DFT results

When the (010) SnZnO2 surface (space group Pm, no. 6) (11.9 Å thick) is calculated with r2SCAN, the surface energy σ is 0.68 J/m².
When the (10-10) HfAu2Al surface (space group P63/mmc, no. 194) (7.6 Å thick) is calculated with BEEF-vdW, the theoretical electronic band gap is 0.00 eV.
When Cd2BiSbO6 (space group R3, no. 146) is calculated with LDA, the V/N is 13.5 Å3/atom.
When InSiS3 (space group C2/m, no. 12) is calculated with r²SCAN+D3(BJ), the a-axis length is 11.93 Å, the lattice parameter b is 3.526 Å, the lattice parameter c is 10.36 Å, the volumetric mass density is 3.645 g/cm3, the average nearest-neighbor distance is 2.221 Å and the lattice angle β of the conventional cell is 91.90 deg.